Calculated properties

According to MACE-MPA-0 (machine-learned potential), Ba5P2OSe (No. 123) has a Hill shear modulus of 21.51 GPa, a Hill Young's modulus EH of 54.89 GPa, an elastic stiffness constant C11 of 83.54 GPa, an elastic stiffness constant C12 of 15.06 GPa, an elastic stiffness constant C13 of 20.73 GPa and an elastic stiffness constant C33 of 87.86 GPa.
According to PBEsol, SnSi4 (I41/amd) has a Hill shear modulus of 48.59 GPa, a Hill Young's modulus EH of 121.0 GPa, an elastic stiffness constant C11 of 150.8 GPa, an elastic stiffness constant C12 of 32.54 GPa and an elastic stiffness constant C13 of 54.21 GPa.
According to SevenNet-l3i5 (machine-learned potential), FePt6Cd (P4/mmm) has a Hill shear modulus of 75.82 GPa, a Hill Young's modulus EH of 206.3 GPa, an elastic stiffness constant C11 of 313.7 GPa, an elastic stiffness constant C12 of 213.1 GPa, an elastic stiffness constant C13 of 210.2 GPa and an elastic stiffness constant C33 of 325.8 GPa.
At the SevenNet-0 (machine-learned potential) level, Y2LaScS6 (yttrium lanthanum scandium sulfide) (No. 12) shows a Hill shear modulus of 27.19 GPa, a Hill Young's modulus EH of 71.37 GPa, a νH of 0.312, a longitudinal wave velocity of the polycrystalline aggregate of 5.036 km/s, a transverse elastic wave velocity in the polycrystal of 2.630 km/s and an elastic-constant Debye temperature TD of 306.2 K.
According to SevenNet-0 (machine-learned potential), intermetallic Mo10CuNiAl4 (No. 121) has a Hill shear modulus of 71.19 GPa, a Hill Young's modulus EH of 192.1 GPa, an elastic stiffness constant C11 of 297.3 GPa, an elastic stiffness constant C12 of 205.1 GPa, an elastic stiffness constant C13 of 130.2 GPa and an elastic stiffness constant C33 of 387.9 GPa.
According to MACE-MPA-0 (machine-learned potential), Co4PtPd4 (I4/mmm) has a Hill shear modulus of 82.39 GPa, a Hill Young's modulus EH of 215.6 GPa, an elastic stiffness constant C11 of 313.7 GPa, an elastic stiffness constant C12 of 95.51 GPa, an elastic stiffness constant C13 of 152.1 GPa and an elastic stiffness constant C33 of 261.0 GPa.
At the SevenNet-0 (machine-learned potential) level, CsNa2Sb (R3m) shows a Hill shear modulus of 6.34 GPa, a Hill Young's modulus EH of 15.95 GPa, an elastic stiffness constant C11 of 25.09 GPa, an elastic stiffness constant C12 of 8.89 GPa, an elastic stiffness constant C13 of 4.82 GPa and an elastic stiffness constant C33 of 15.55 GPa.
At the MACE-MPA-0 (machine-learned potential) level, MgIn2SnO6 (magnesium indium tin oxide) (No. 187) shows a Hill shear modulus of 29.55 GPa, a Hill Young's modulus EH of 82.77 GPa, an elastic stiffness constant C11 of 195.3 GPa, an elastic stiffness constant C12 of 171.9 GPa, an elastic stiffness constant C13 of 95.15 GPa and an elastic stiffness constant C33 of 166.5 GPa.
According to PET-MAD-S 1.6+D3(BJ) (machine-learned potential), C10H8BCl2N2 (No. 2) has a Hill shear modulus of 4.32 GPa, a Hill Young's modulus EH of 11.27 GPa and a νH of 0.306.
At the SevenNet-l3i5 (machine-learned potential) level, CoCu5 (Cmmm) (at 5 GPa) shows a Hill shear modulus of 56.18 GPa, a Hill Young's modulus EH of 154.7 GPa, a νH of 0.376, a longitudinal wave velocity of the polycrystalline aggregate of 5.558 km/s, a transverse elastic wave velocity in the polycrystal of 2.474 km/s and an elastic-constant Debye temperature TD of 369.8 K.
According to MACE-MPA-0 (machine-learned potential), SnMnO4 (P21/c) has a Hill shear modulus of 85.79 GPa, a Hill Young's modulus EH of 218.0 GPa, a νH of 0.271, a longitudinal wave velocity of the polycrystalline aggregate of 6.804 km/s, a transverse elastic wave velocity in the polycrystal of 3.816 km/s and an elastic-constant Debye temperature TD of 565.7 K.
According to PET-OMat-S (machine-learned potential), BaZn2Si (barium zinc silicide) (No. 63) has a Hill shear modulus of 18.28 GPa, a Hill Young's modulus EH of 47.46 GPa, an E − E(R3m) of -15.06 meV/atom, a νH of 0.298, a longitudinal wave velocity of the polycrystalline aggregate of 3.488 km/s and a transverse elastic wave velocity in the polycrystal of 1.872 km/s.